Computed values

Compound	System	Method	Remark	Result
α-cristobalite SiO2(101) with 4.9 single silanols per nm²	etch step F2(g) → F (near the surface, with no covalent bond to it) + F (on the site's own Si), with none of the surface's bonds parted, where F isn't free, but shares its unpaired electron with O, 2.1 Å away (the first reaction of F2 near the Si-O back bond of (*O)3SiF), 1.63 nm² cell	r2SCAN+rVV10	not checked against measurements	adsorption energy of the unreacted molecule (negative = exothermic) -0.20 eV
Si(111):H (1 H per top Si)	etch step (*Si)3Si• + CH3F(g) → (*Si)3SiF + CH3(g) (the dangling bond taking F from CH3F), computational cell spanning 1.15 nm² in the surface plane	HSE06-D3(BJ)//r2SCAN+rVV10 with a CCSD(T) cluster correction	not checked against measurements	adsorption energy of the pre-reaction complex (negative if exothermic) -0.13 eV; E_rxn (non-interacting products minus non-interacting reactants) -0.98 eV; final-state energy relative to the separated reactants (products still adsorbed) -1.09 eV; E_des of the gaseous product 0.11 eV
clean Ge-terminated Si(001)-(2×1) (three Ge layers)	reaction PH3(g) → PH2* + H* (dissociative adsorption) at the two atoms of one dimer (bare Ge and bare Ge), cell cross-section 2.36 nm² parallel to the surface	r2SCAN+rVV10	not checked against measurements	precursor-state adsorption energy before reaction (negative = bound) -1.06 eV; reaction energy with the separated reactants as the zero of energy, to the product -1.54 eV
otherwise H-covered Ge(001)-2×1	reaction Si2H6(g) → Si2H5* + H* (dissociative adsorption) at the two atoms of one dimer (bare Ge and bare Ge), 2.56 nm² cell	r2SCAN+rVV10	not checked against measurements	precursor-state adsorption energy before reaction (negative = bound) -0.48 eV; reaction energy with the separated reactants as the zero of energy, to the product -1.80 eV
tetragonal SrTiO3(001) (clean, TiO2-terminated)	etch step *TiF + HF(g) → *TiF-F + H (on 1 O) (HF splitting its H-F bond; once the site has reacted with 1 HF), simulation cell with a 1.21 nm² cross-section parallel to the surface	r2SCAN+rVV10	not checked against measurements	adsorption energy of the unreacted molecule (negative = exothermic) -1.03 eV
NH2/NH-terminated β-Si3N4(0001) (6.0 NH2/nm², 6.0 NH/nm²)	etch step (*N)2(*NH)SiF + HF(g) → (*N)2SiF2···*NH2 (HF adding across the Si-N back bond (to *NH); biaxially strained by +2%), computational cell spanning 1.56 nm² in the surface plane	HSE06-D3(BJ)//r2SCAN+rVV10 with a ωB97M-V cluster correction	not checked against measurements	adsorption energy of the pre-reaction complex (negative if exothermic) -0.46 eV; product energy minus the sum of the isolated reactant energies 0.20 eV
amorphous HfO2 with 6.7×10¹⁴ F atoms/cm²	etch step HF(g) → F (on 1 Hf) + H (on 1 O) (HF splitting its H-F bond, starting over Hf and O), simulation cell with a 1.19 nm² cross-section parallel to the surface	HSE06-D3(BJ)//r2SCAN+rVV10	not checked against measurements; one patch of a glass that a learned potential made; the surface is metastable, as it has a lower form	adsorption energy of the unreacted molecule (negative = exothermic) -0.51 eV; reaction energy with the separated reactants as the zero of energy -1.13 eV; energy of reaction ΔEr for the same dissociation to the most energetically favorable product found (referenced to separated reactants, bonding not necessarily as written) -1.16 eV
β-Ga2O3 (010), clean surface	ligand transfer O* + SiF4 → O-SiF3* + F*, which hands F to a top Ga atom (originally bonded to 3 O), simulation cell with a 1.37 nm² cross-section parallel to the surface	HSE06-D3(BJ)//r2SCAN+rVV10	not checked against measurements; the surface is metastable, as it has a lower form	adsorption energy of the unreacted molecule (negative = exothermic) -2.00 eV; reaction energy with the separated reactants as the zero of energy -2.11 eV; E_rxn at the lowest-energy site found, separated reactants → product -2.60 eV
4H-SiC(11-20) with H on all other sites	reaction H(g) + Cl* → HCl(g) (abstraction by a radical) at a surface Si atom, H on an adjacent C, 1.07 nm² surface cell	HSE06-D3(BJ)//r2SCAN+rVV10	not checked against measurements	precursor-state adsorption energy before reaction (negative = bound) -0.02 eV; reaction energy with both reactants and products at infinite separation 0.40 eV; reaction energy excluding product desorption (separated reactants to adsorbed products) 0.21 eV; desorption energy of the volatile product 0.19 eV